formula  space group  method  remark  E_f [eV atom⁻¹]
CaInAlCl₂F₄  #5  HSE06  -  -2.85
LaRh₂AsP  #107  SevenNet-0 (machine-learned potential)  doubtful: it relaxed to a cell whose proportions differ from the given one's by over 8%  -1.04
EuMnCoP₂  #119  PET-OMat-S (machine-learned potential)  -  -0.94
La2RuCuZn4  Amm2  vdW-DF-cx  doubtful: it includes the strain energy of another functional's geometry  -0.27
Co₂RuAl₃  #123  MACE-MPA-0 (machine-learned potential)  -  -0.62
Li₂SrSnTe₄  #121  BLYP  doubtful: it relaxed to a cell whose proportions differ from the given one's by over 8%  -0.97
InAlTe3  C2/m  HSE06+D3(BJ)  -  -0.34
ordered Ag₂GeTe₀.₅S₂.₅  #8  vdW-DF2  -  -0.28